First-principles data

orthorhombic distrontium silicide, carriers: holes
functional: HSE06 with spin-orbit coupling where it matters, at 300 K
HSE06 hole DOS mass: 1.56 m_0

BeZnSi2P4 [I-4]
functional: HSE06 with spin-orbit coupling where it matters, at 300 K
HSE06 hole DOS mass: 0.96 m_0